Calculations on SrBi$_2$S$_4$ (space group R-3m) with r²SCAN+rVV10+SOC yield a theoretical energy gap of 0.7 eV.

Calculations on CuPbBi (space group F-43m) with M06-SX yield a theoretical energy gap of 0.0 eV.

In the lab, unstrained Bi2Ti4O11 (monoclinic, C2/c) shows an optical gap of 3.24 eV (powder, UV-Vis diffuse reflectance). With HSE06 hybrid DFT, we obtain for β-Bi$_2$Ti$_4$O$_{11}$ (+1% [010] uniaxial strain, lateral dimensions fixed) a theoretical energy gap of 3.5 eV.

With r2SCAN meta-GGA, we obtain for Tl$_4$As$_3$Bi (space group P-43m) a theoretical energy gap of 0.0 eV.

With DFT-LDA, we obtain for Rb$_2$TiCl$_4$Br$_2$ (space group I4/mmm) a theoretical energy gap of 1.5 eV.

With r²SCANh, we obtain for NaCuC$_2$ (space group P4/mmm) (biaxially strained by +2% in the (110) plane) a theoretical energy gap of 1.8 eV.

Calculations on Ga2PN (space group P4/mmm) (+1.2% biaxial strain in the (001) plane) with HSE06 hybrid DFT yield a theoretical energy gap of 0.0 eV.

Calculations on ScGe$_2$TaO$_6$ (space group Amm2) with sX-LDA yield a theoretical energy gap of 3.6 eV.